Simulation summary

- titanium (P6_3/mmc, No. 194), substitutional Ni solute on the Ti site at the (0001) deformation fault (I2): r2SCAN meta-GGA (remark: this method probably overstates the magnetism) magnetic moment of Ni (on the site nearest the fault plane) 0.02 μB